* a-HfO2/Lu3Y interface: DFT-r2SCAN (remark: a learned potential made the glass) work function of the metal surface exposed by separating the interface 3.10 eV, unrelaxed W_sep 4.22 J/m2
* WSe2/SnS vdW heterojunction: HSE06 with r²SCAN's spin-orbit shift calculated bandgap of the bottom layer 2.13 eV, calculated bandgap of the top layer 1.72 eV
* Cmcm LaRh(010) on Pm-3m LaAlO3(110): r²SCAN+rVV10 (remark: this method failed a lab check: work of separation) ideal work of separation 1.05 J/m2
* Zn0.8125Mg0.1875Se0.1875Te0.8125/Hg0.5Mg0.5S0.125Se0.875 heterojunction, coherently strained to (001)-oriented InP: HSE06 with spin–orbit coupling CBO (second layer relative to the first layer) -1.29 eV, VBO (first layer relative to the second layer) 0.711 eV, calculated bandgap of the first layer 2.00 eV, calculated bandgap of the second layer 1.42 eV
* cubic ThO2(110)/tetragonal Si3Ge(112) [diamond structure (110)]: r²SCAN+rVV10 ideal work of separation 1.73 J/m2, smallest cross-interface atomic separation 1.74 Å, interface dipole -3.81 eV
* Fm-3m Al(110) on P2/c LuTaO4(010): r²SCAN+rVV10 (remark: this method failed a lab check: work of separation) ideal work of separation 0.604 J/m2
* Pm-3m BaSnO3(100) on Fd-3m Si(100): r²SCAN+rVV10 ideal work of separation 3.11 J/m2, smallest cross-interface atomic separation 1.62 Å, interface dipole -0.803 eV
* tetragonal PbTiO3(100)/orthorhombic CaSnO3(010): r²SCAN+rVV10 ideal work of separation 2.91 J/m2, smallest cross-interface atomic separation 1.93 Å, interface dipole 1.53 eV
* rhombohedral BaGeF6(10-10) deposited on cubic Bi12GeO20(100): r²SCAN+rVV10 with HSE06 band edges VBO (film relative to the substrate) -3.89 eV, CBO (film relative to the substrate) 1.29 eV
* cubic Al(110)/tetragonal MgGeP2(100), lattice match 3: r²SCAN+rVV10 smallest cross-interface atomic separation 2.26 Å, interface dipole -1.18 eV
* I-4 Cu2ZnGeTe4(100) on C2/m Ga2O3(100), fit 2: r²SCAN+rVV10 ideal work of separation 0.205 J/m2, smallest cross-interface atomic separation 3.08 Å, interface dipole -0.405 eV
* cubic Mg2Sn(111) deposited on cubic InP(111)B, lattice match 2: r²SCAN+rVV10 with HSE06 band edges VBO (film relative to the substrate) 0.662 eV, CBO (film relative to the substrate) -0.678 eV
* monoclinic AlGa3N4(010) [wurtzite (11-20)] deposited on rhombohedral MnTiO3(01-12): r²SCAN+rVV10 with HSE06 band edges VBO (film relative to the substrate) -0.311 eV, CBO (film relative to the substrate) 0.0660 eV
* VAgP2Se6 in bilayer form: r²SCAN+rVV10 interlayer normal stiffness 48.1 GPa/nm, tangential stiffness 11.9 GPa/nm, vdW gap between facing atomic planes 3.21 Å
* cubic ScAl3(100)/cubic HgF2(110), lattice match 3: r²SCAN+rVV10 (remark: this method failed a lab check: work of separation) ideal work of separation 4.11 J/m2
* R32 Ni3Se2(10-11) on P41212 TeO2(101): r²SCAN+rVV10 smallest cross-interface atomic separation 2.02 Å, interface dipole 0.262 eV
* Ni(001) on a N-terminated tungsten carbide-structured TaN(0001) substrate: r²SCAN+rVV10 ideal work of separation 4.19 J/m2, work of adhesion (lesser of the work of separation and twice the metal surface energy) 4.19 J/m2, contact angle 63.9 deg, equilibrium interface separation d_eq 1.60 Å
* cubic InP(110)/orthorhombic Sb2Se3(100): r²SCAN+rVV10 ideal work of separation 0.362 J/m2, smallest cross-interface atomic separation 2.84 Å, interface dipole 0.753 eV
* cubic Na(100)/hexagonal CaAgAs(10-10): r²SCAN+rVV10 (remark: this method failed a lab check: work of separation) ideal work of separation 1.12 J/m2
* Fm-3m LaSe(100) on P42/mnm NiF2(100): r²SCAN+rVV10 with HSE06 band edges (remark: this method failed a lab check: a barrier's change between two metals on one substrate) n-type barrier height 2.22 eV, p-type barrier height 3.77 eV
* MoS2/PbFI vdW heterojunction: r²SCAN+rVV10 interlayer adhesion energy 12.9 meV Å⁻², interface spacing 3.60 Å, interface dipole 0.148 eV
* trigonal CaI2(0001) deposited on rhombohedral KLaTe2(0001): r²SCAN+rVV10 with HSE06 band edges VBO (film relative to the substrate) -3.88 eV, CBO (film relative to the substrate) -1.56 eV
* orthorhombic V2B3(010)/cubic ZnGa2O4(100): r²SCAN+rVV10 smallest cross-interface atomic separation 1.65 Å, interface dipole -1.95 eV
* CuPd(110) on a LiNbO3(11−20) substrate: r²SCAN+rVV10 with HSE06 band edges n-type barrier height 1.07 eV